Calculated properties

Q: What does DD-PBE0 on HSE06 geometries give for Hf on Si's site next to N on O's site in α-quartz SiO2 (P3221) (charge +2, spin 1/2, about C1 symmetry)?
A: The total spin population on the Hf atoms is 0.00 electrons, the total spin population on the N atoms is 0.65 electrons, the total spin population on the O atoms is 0.34 electrons and the total spin population on the Si atoms is 0.01 electrons.

Task: estimate the optB86b-vdW on r2SCAN geometries result for Os diffusing interstitially in dimolybdenum nitride (I41/amd) (remark: not checked against measurements; the host's order may not be its lowest; the perfect host can distort, which makes this less sure; a lower, disordered structure isn't counted).
Answer: barrier to long-range 3D migration 1.10 eV and formation energy of the highest transition state for Os migration, referenced to bulk Os 7.21 eV

Q: What does HSE06 ΔSCF on r2SCAN+rVV10 geometries give for a surface Hf atom (bonded to 6 O, and to N of the adsorbate; 1.0 Å below the adsorbate-free surface's top heavy atom; one of 2 alike) beside the adsorbed product of the step O-H* + ZrCp(NMe2)3 → O-Zr(C5H5)(NMe2)2* + HNMe2 on hydroxylated monoclinic HfO2(001) surface (7.6 bridging OH/nm²) (adsorbed at a surface density of 0.95 × 10¹⁴ per cm²) (remark: its lab check passed, but had no case like this; its calibration, in a metal, may not carry over; the product may have lower forms; less sure for a transition metal in a compound)?
A: The BE(Hf 4f7/2) relative to E_vac of the surface prior to adsorption (single-line experimental calibration) is 21.49 eV.

Q: What does r²SCAN give for an unsupported (110) film with a thickness of 0.42 nm, made of osmium monosilicide (Pm-3m) (2-layer slab at 300 K, current in the [001] direction) (remark: not checked against measurements)?
A: The ballistic conductance per unit width for a Fermi level shift of -0.2 eV is 6.06 G₀/nm, the ballistic conductance per unit width for a Fermi level shift of -0.1 eV is 5.83 G₀/nm, the ballistic conductance per unit width for a Fermi level shift of +0.1 eV is 6.15 G₀/nm and the ballistic conductance per unit width for a Fermi level shift of +0.2 eV is 6.21 G₀/nm.

Task: estimate the optB88-vdW//rev-vdW-DF2 result for Br atom transfer from adsorbed SiBr2CH3 to the Si-terminated Mo5Si3(110) surface, leaving SiBrCH3* (remark: not checked against measurements).
Answer: energy change of the surface reaction, each species adsorbed on its own -0.94 eV

Task: estimate the r²SCAN result for Al replacing Si adjacent to a H interstitial defect in zirconium silicate (I41/amd) (charge 0, C1 symmetry, local vibrational mode: the 4th highest of 4, mostly of atoms other than the defect's H, in a phonon gap) (remark: its lab check passed, but had no case like this; may lie within the host's longitudinal optical band).
Answer: harmonic wavenumber ν̃ 710 cm⁻¹ and harmonic vibrational frequency of the deuterated defect (H → D) 702 cm⁻¹

Q: What does r2SCAN+rVV10 give for the reaction Ge-S + NH3 → Ge-NH2 + H-S of one molecule with one Ge-S bond in GeS2 with an amorphous structure (precursor state, intact molecule beside a representative 2.21 Å bond in a 99° Ge–S–Ge bridge, target Ge bound to 4 S, departing S to 2 Ge) (remark: a learned potential made the glass)?
A: The net atomic charge on the attacked Ge (Bader) is 1.48 e, the net atomic charge of the leaving S from Bader analysis is -0.71 e, the q_Bader(N of the molecule) is -1.25 e and the Bader charge q(H) of the transferred atom is 0.46 e.

Q: What does binary-encounter-Bethe (BEB) theory on G0W0 levels//ωB97X-D3(BJ) give for gaseous SnMe(OMe)2 (name: dimethoxo(methyl)tin) (remark: not checked against measurements)?
A: The kiz (Maxwellian, Te = 2 eV) is 5.1e-16 m³/s, the kiz (Maxwellian, Te = 3 eV) is 3.8e-15 m³/s, the kiz (Maxwellian, Te = 5 eV) is 2.4e-14 m³/s and the kiz (Maxwellian, Te = 10 eV) is 1.2e-13 m³/s.

Q: What does LDA on r2SCAN+rVV10 geometries give for C2/m β-Ga2O3 as a free-standing (010) film of 12 cation layers (hkl relative to a 12.2 Å × 3.0 Å × 5.8 Å cell, unpassivated) (remark: not checked against measurements)?
A: The specific surface energy (mean of both faces) is 1.6 J m-2, the E_rel (ref. bulk β, C2/m) is 290.6 meV per cation and the absolute electrostatic potential energy difference between the vacuum regions on either side of the slab is 0.00 eV.

Q: What does rev-vdW-DF2 give for an ordered monolayer of the carboxylic acid C13H23F3O2 (R-COOH → RCOO* + ½ H2, R = 12,12,12-trifluorododecyl) on pristine Au(111) (coverage 3.43 molecules nm⁻², 1 per surface cell) (remark: without the herringbone reconstruction)?
A: The number of gauche defects in the tails is 0 per cell, the average number of bonds between adsorbate and surface, Nb is 2 per molecule and the mean bond length between adsorbate O and surface Au is 2.25 Å.

Task: estimate the GGA-PBEsol result for the band of the antisymmetric C-H stretch of CH3 bonded to three Mo (the higher in wavenumber of 2 such; one mode per cell) at the reacting site before the step Me* + H* → CH4 (earlier: CH4 dissociates at a bond to H) on bare Mo(110) surface (computational cell 1.1 nm² in area) (remark: not checked against measurements).
Answer: absolute IR intensity A per cell (E-field perpendicular to the surface) 0.2 km/mol

Task: estimate the rev-vdW-DF2 result for the band of the C-C stretch of CH bonded to two C (mixed with the bend of CH bonded to two C; the highest in wavenumber of 3 such; one mode per cell) at the reacting site after the step Si-H* + CoCp2 → Si-C5H5* + CoH(C5H5) on H-saturated Si(100)-2×1 (two H per dimer, one on each Si) (computational cell 1.2 nm² in area) (remark: the product may have lower forms).
Answer: band position (harmonic approximation) 1538 cm⁻¹

Task: estimate the PBE0-D3(BJ)//ωB97X-D3(BJ) result for the gas-phase dissociative ionization e⁻ + CoCp(CO)(SMe2) → CoCp(SMe2) + CO⁺ + 2 e⁻ (remark: not checked against measurements; a ground state's spin is unsure).
Answer: thermodynamic energy threshold E_thr at 0 K 15.26 eV

Q: What does PBEsol on r2SCAN geometries give for vanadium diffusing interstitially in Ta5N6 (P63/mcm) (remark: not checked against measurements; a lower path may be missing; may be a little too low, as the path may rely on the cell's periodic images)?
A: The migration barrier within the (001) plane is 4.08 eV, the upper bound on the barrier to 3D long-range migration, Em is 6.63 eV and the formation energy of the highest transition state for V migration, referenced to bulk V is 5.07 eV.

Task: estimate the r2SCAN ΔSCF result for As replacing Si adjacent to F replacing C in 4H-silicon carbide (4H polytype, charge 0, on the Si site with 4 C at 1.89 to 1.90 Å and the C site with 4 Si at 1.89 Å, atom: F with 2 Si at 1.63 to 1.91 Å, part of the defect) (remark: such values missed their lab check, which had only other elements).
Answer: F 1s XPS chemical shift vs. F on the C site (q = +1) -1.13 eV, initial-state contribution to the F 1s core-level shift relative to substitutional F on the C site in charge state +1 -1.33 eV and core-hole screening contribution to the F 1s binding-energy shift with respect to substitutional F_C with charge +1 0.20 eV

Q: What does r2SCAN+rVV10 on rescaled rev-vdW-DF2 geometries give for the (10-11) face of ruthenium with one fluorine atom incorporated substitutionally in its first atomic layer (F does not stay on-site when relaxed) (remark: the same calculation in rev-vdW-DF2 missed its lab check on pure metals)?
A: The substitution energy of F for Ru (F referenced to gas-phase HF minus ½ H2, Ru to solid Ru) is 0.05 eV and the solute segregation energy (zero at the corresponding site 4.4 Å deep, negative where this site is more stable) is -4.36 eV.

Task: estimate the result of a mean-field microkinetic model on rev-vdW-DF2 (worse than guessing on published processes) for cobalt thermal ALD on the Co(0001) surface by alternating Co(CO)3(NO) and NH3 pulses (doses: 10 Pa for 2 s then 100 Pa for 10 s, with 5 s purges) (remark: this model missed its lab check; may miss an oxide, with no Hubbard U; the model has no sink for the precursor's carbon, so any that stays limits growth; unlimited, CVD-like growth from an endless supply of gas, with solid CoN (which is unstable to its elements at 300 °C, and so stands for an impure film) favoured).
Answer: net growth per cycle of cobalt at a deposition temperature of 300 °C 33 atoms/nm² and net growth per cycle of cobalt at a deposition temperature of 400 °C 1900 atoms/nm²

Task: estimate the GGA-PBEsol result for the Σ3 (111)[1-10] symmetric tilt grain boundary in CsCl-type RuAl (pulled along its normal at 0 K with the lateral lattice held, 28-site bicrystal 4.2 Å across at its narrowest with boundaries 12 Å apart) (remark: not checked against measurements).
Answer: change of theoretical tensile strength versus perfect crystal, same pulling direction, smallest cell -10.0 %

Task: estimate the r2SCAN-D4/SMD//B3LYP-D4 result for HCl-induced Ti–O bond scission in Ti(OSiH3)2(OH)-OSiH3 (a cluster representing titanium silicate) in water (3 additional explicit water molecules, 1 M preassociated etchant, incoming ligand binds to the metal first) (remark: this method missed its lab check; the metal has fewer neighbors than in many solids, so may react far more easily than its film; the metal may hold too few waters; ωB97M-V's barriers on metals are below measured ones; forms with a further bridge, which can be much lower, were left out).
Answer: ΔG‡ at 25 °C (maximum rise in G from the reactants or any prior on- or off-path minimum) 53.1 kJ mol⁻¹ and base-10 logarithm of the per-bond Eyring rate in s⁻¹ at 25 °C and a pre-associated etchant concentration of 1 mol L⁻¹ 3.5

Q: What does HSE06 ΔSCF give for an N atom (bonded to 3 Si at 1.74 to 1.80 Å; 1.5 Å from the defect's centre; 4.6 Å into the amorphous Si2N2O from the interface) at an N vacancy (charge +1; 4.6 Å into the amorphous Si2N2O from the interface) in a stack of (001)Si/Si2N2O structure (remark: atoms' shifts narrowly missed their lab check; one small model of the interface)?
A: The N 1s core-level shift (CLS) referenced to the same atom in the defect-free cell is 1.13 eV.

Q: What does a mean-field microkinetic model on optB88-vdW//rev-vdW-DF2 (worse than guessing on published processes) give for RhAl deposition on RhAl(110) (Al/Rh termination) by thermal ALD with successive [RhCl(CO)2]2, Al(CH3)2Cl and H2 exposures (doses: 10 Pa for 2 s then 100 Pa for 10 s then 100 Pa for 10 s, with 5 s purges) (remark: this model missed its lab check; growth from the precursor alone may be false; the model has no sink for the precursor's carbon, so any that stays limits growth; unlimited, CVD-like growth from an endless supply of gas; the amount may depend on the film's assumed reach)?
A: The net growth per cycle of aluminum at a deposition temperature of 400 °C is 120 atoms/nm² and the net growth per cycle of rhodium at a deposition temperature of 400 °C is 120 atoms/nm².

Q: What does RPBE//rev-vdW-DF2 give for the elementary step SiF2I* → SiFI* + F* at the Co/Si-terminated (110) surface of CoSi2?
A: The ETS − EIS, with the adsorbed reactant as initial state is 0.91 eV.

Q: What does r2SCAN ΔSCF on r2SCAN+rVV10 geometries give for a surface O atom (bonded to Ga and In, and to Zr of the adsorbate; 0.4 Å below the adsorbate-free surface's top heavy atom) beside the adsorbed product of the step O-Zr(C5H5)(NMe2)2* + H2O → O-Zr(C5H5)(NMe2)(OH)* + HNMe2 (earlier: ZrCp(NMe2)3 binds at O-H and loses NMe2 as HNMe2) on a-InGaZnO4 with OH coverage of 6.9 nm⁻² (adsorbed at a surface density of 0.86 × 10¹⁴ per cm²) (remark: its lab check passed, but had no case like this; one small patch, and a learned potential made the glass; the surface is metastable, as it has a lower form; the product may have lower forms)?
A: The BE(O 1s) relative to E_vac of the surface prior to adsorption (single-line experimental calibration) is 534.77 eV, the ΔEB(O 1s) relative to the substrate line is 0.23 eV, the O 1s BE shift from the substrate line (initial-state part only) is 0.03 eV and the O 1s core-level shift from the substrate line (final-state part only) is 0.20 eV.

Q: What does r²SCAN give for an O atom (bonded to 1 Ga and 2 Zn; 3.59 Å from the defect) at an O vacancy holding one H (charge -1; as H on metal; the missing O was bonded to 1 Ga and 3 Zn; nearest metals Zn at 1.8 Å, Zn at 1.9 Å, Zn at 1.9 Å, Ga at 2.3 Å and Zn at 3.2 Å) in non-crystalline Ga-Zn oxide of metal composition Ga:Zn = 1:2 (remark: such values missed their lab check; a learned potential made the glass; metals trap two of the electrons, and in HSE06 such forms are almost never as stable as charge +1; the sign means little, as η is near 1)?
A: The ¹⁷O quadrupole coupling constant (C_Q) is 3.72 MHz and the quadrupole asymmetry parameter η is 0.94.

Task: estimate the ωB97M-V//ωB97X-D3(BJ) result for the gas-phase dissociative ionization e⁻ + Co(CO)2(NO)(NMe3) → Co(CO)2(NO) + NMe3⁺ + 2 e⁻ (remark: not checked against measurements; spin-contaminated).
Answer: thermodynamic energy threshold E_thr at 0 K 8.82 eV

Q: What does DD-PBE0 on HSE06 geometries give for Mg replacing Ga adjacent to Zn replacing Ga in zinc-blende gallium phosphide (charge -1, spin 1/2, about Cs symmetry, nucleus: Mg with 4 P at 2.45 to 2.52 Å, part of the defect, 2.52 Å from the atom with the most spin) (remark: probably depends on the cell's size)?
A: The ²⁵Mg nuclear quadrupole coupling constant is 4.25 MHz and the site spin magnetisation (Voronoi-cell integration) is 0.034 electrons.

Q: What does HSE06 on r2SCAN geometries give for an O atom (bonded to 2 Ga and 2 Zn; 3.57 Å from the defect) at an O vacancy (charge +2; the missing O was bonded to 2 Ga and 1 Zn; nearest metals Ga at 1.8 Å, Zn at 1.9 Å, Ga at 2.7 Å, Ga at 2.7 Å and Ga at 3.4 Å) in amorphous InGaZnO_x (In/Ga/Zn molar ratio 2/1/1) (remark: such values missed their lab check; a learned potential made the glass; the sign means little, as η is near 1)?
A: The ¹⁷O quadrupole coupling constant (C_Q) is 2.45 MHz.

Q: What does transition-state theory on PBEsol with r2SCAN+rVV10's prefactor give for one adsorbed V atom on an Ta(110) substrate (remark: the same calculation in r2SCAN+rVV10 missed its lab check on barriers)?
A: The per-path rate constant for hopping in the lowest-barrier direction at 25 °C is 920000 s⁻¹, the per-path rate constant for hopping in the lowest-barrier direction at 100 °C is 1.8e+07 s⁻¹, the per-path rate constant for hopping in the lowest-barrier direction at 250 °C is 5e+08 s⁻¹ and the per-path rate constant for hopping in the lowest-barrier direction at 400 °C is 3.2e+09 s⁻¹.

Q: What does RPBE on rescaled rev-vdW-DF2 geometries give for W substituting for one Al atom at a depth of 2.9 Å in Al-terminated NiAl(100) (remark: the same calculation in rev-vdW-DF2 missed its lab check on pure metals; the clean slab may be magnetic)?
A: The substitutional energy of W at the Al site (μ_W and μ_Al from the pure solids) is 2.27 eV.

Q: What does HSE06 on r2SCAN geometries give for an O atom (neighbours Ga at 1.92 Å (which has 4 O), Ga at 1.99 Å (5 O), In at 2.29 Å (5 O), In at 2.49 Å (5 O); 2.53 Å from the defect) at an O vacancy (charge +2; the missing O was bonded to 2 In and 2 Ga; nearest metals Ga at 2.1 Å, In at 2.3 Å, Ga at 2.4 Å, In at 2.7 Å and Ga at 3.3 Å) in amorphous InGaZnO_x (In/Ga/Zn molar ratio 2/3/1) (remark: such values missed their lab check; a learned potential made the glass)?
A: The ¹⁷O quadrupole coupling constant (C_Q) is -2.57 MHz and the quadrupole asymmetry parameter η is 0.50.

Q: What does RPBE give for diffusion of the Si vacancy along the coincidence interface of tetragonal MoSi2(110) with Si-terminated 3C-SiC(111) (matched at 4:9 surface cells, rotated by 0.1°, SiC strained by -2% and -2.3%) (remark: the same calculation in r2SCAN missed its lab check; an idealized interface)?
A: The defect formation energy at the boundary minus that of the same defect in bulk MoSi2 is -0.52 eV.

Q: What does harmonic transition-state theory on optB88-vdW//rev-vdW-DF2 give for the reaction Ti(N(CH3)2)2Cl2* + SiI3* → Ti(N(CH3)2)2Cl* + SiClI3* on Si-terminated C49-TiSi2(021) (axes a < c < b) (remark: the same calculation in rev-vdW-DF2 missed its lab check on barriers; the surface itself rearranges; an adsorbate has partly split; further bonds break past the saddle)?
A: The log₁₀(k1/s⁻¹), forward step, per site with θ = 1 for each adsorbed reactant, T = 200 °C is 1.3, the log₁₀(k1/s⁻¹), forward step, per site with θ = 1 for each adsorbed reactant, T = 300 °C is 3.5 and the log₁₀(k1/s⁻¹), forward step, per site with θ = 1 for each adsorbed reactant, T = 400 °C is 5.0.